First-principles data

HSE06 run on kesterite Ag2ZnSnS4, at a pressure of 4 GPa finished: theoretical energy gap = 1.76 eV
LDA run on NaLiPbGeS4 (I-4) finished: mean atomic volume = 20.7 Å³ per atom
r2SCAN run on YTlGeI6 (#149) finished: lowest Γ-point phonon frequency excluding acoustic modes (imaginary reported as negative) = 18.76 cm-1, mean electronic dielectric constant ε∞ = 4.892, direction-averaged n(0) = 2.212, birefringence (ne − no) = -0.129
PET-OMAD-S (machine-learned potential) run on In3Ga3SbAs5 (#25) finished: Voigt–Reuss–Hill shear modulus = 27.54 GPa, aggregate Young's modulus Y (VRH) = 70.73 GPa, polycrystalline Poisson's ratio ν (Hill average) = 0.284, Vickers hardness (empirical model) = 4.158 GPa, longitudinal acoustic velocity (polycrystalline average) = 4.072 km s⁻¹, transverse elastic wave velocity in the polycrystal = 2.236 km s⁻¹
TPSS run on Lu2PtPd (Fm-3m) finished: theoretical energy gap = 0.00 eV
r2SCAN run on AgCuGa2O4 (#187), biaxial ε∥ = -3.6%, (0001) plane (remark: without LO-TO splitting) finished: maximum zone-center phonon frequency (no LO-TO splitting) = 759 cm-1
optB88-vdW run on ordered Mn2RuAl0.5Ga2.5 (#107) (remark: not the ground state) finished: average DOS within approximately ±0.4 eV of the Fermi level = 0.763 states/eV per atom, DOS spin polarization near EF = -28.45 %, largest single-site spin moment (m_max) = 2.657 Bohr magnetons
BEEF-vdW run on ordered MgSe0.75Te0.25 (#160) finished: lowest Γ-point phonon frequency excluding acoustic modes (imaginary reported as negative) = 33.52 cm-1